CuFeSb (space group P4/nmm), (100) surface, 3.8 Å film | hybrid DFT (HSE06) (remark: doubtful: it includes the strain energy of another functional's geometry) | surface formation energy: 0.80 J/m^2
AgInSeTe (space group Cc), (010) surface, 4.4 Å film | DFT (r2SCAN) | EA: 3.79 eV